First-principles data

1. bare Mo(110), reaction [C2H5O]* + MoO2Cl2 → Cl* + [C2H5O]MoO2Cl* at a full inhibitor layer of ethanol (bound by EtOH → C2H5O* + ½ H2; 5.9 per nm²), 1.54 nm² cell, gas at 10 Pa: transition-state theory on optB88-vdW//r2SCAN+rVV10 (remark: not checked against measurements; from a constrained structure, not a true saddle; other bonds change too; the adsorbed precursor is ionized, so this holds only at about one per cell; the separated products may be too high; the top may be a constrained point on the way into the layer; with estimated vibrations) lg(r_net / s⁻¹) per site, competing pathways excluded, T = 250 °C 4.0, lg(r_net / s⁻¹) per site, competing pathways excluded, T = 400 °C 3.3, lg(r_net / s⁻¹) per site, competing pathways excluded, T = 550 °C 2.6
2. reaction SiHCH2CHCH2(a) → SiCH2CHCH2(a) + H(a) on RhSi(011) in the MnP structure with Si termination (axes b < a < c): optB88-vdW//rev-vdW-DF2 (remark: the same calculation in rev-vdW-DF2 missed its lab check; the saddle has no imaginary mode on a rigid slab) forward barrier Ea,fwd, referenced to the adsorbed reactant 0.50 eV